Simulation summary

According to r²SCAN, Li5Hf3N6 [P31m, trigonal] has a compression modulus of 145 GPa.

According to r²SCAN+rVV10, LaSbS3 [P21/c, monoclinic] has a compression modulus of 30 GPa.